## TiTaVC2 (R3m)
PBEsol results
D(E) averaged from about 0.2 eV below to about 0.2 eV above EF: 0.416 states/eV per atom
intraband plasma frequency ωp (isotropic average): 2.650 eV
ab-plane unscreened plasma frequency: 2.661 eV
ωp ∥ c: 2.627 eV
orientationally averaged ρλ figure of merit: 18.17 10⁻¹⁶ Ω m²
ρλ perpendicular to the c-axis: 17.23 10⁻¹⁶ Ω m²

## hcp Zr
LDA results
D(E) averaged from about 0.2 eV below to about 0.2 eV above EF: 1.038 states/eV per atom
intraband plasma frequency ωp (isotropic average): 4.191 eV
ab-plane unscreened plasma frequency: 4.014 eV
ωp ∥ c: 4.522 eV
orientationally averaged ρλ figure of merit: 12.37 10⁻¹⁶ Ω m²
ρλ perpendicular to the c-axis: 14.65 10⁻¹⁶ Ω m²

## Zr4CN3 (Pm-3m)
PBE results
D(E) averaged from about 0.2 eV below to about 0.2 eV above EF: 0.300 states/eV per atom

## 3R-CaSi2 (R-3m)
PBEsol results
D(E) averaged from about 0.2 eV below to about 0.2 eV above EF: 0.251 states/eV per atom
average band velocity magnitude at EF: 4.099 10⁵ m/s
intraband plasma frequency ωp (isotropic average): 2.430 eV
ab-plane unscreened plasma frequency: 2.155 eV
ωp ∥ c: 2.903 eV
orientationally averaged ρλ figure of merit: 37.90 10⁻¹⁶ Ω m²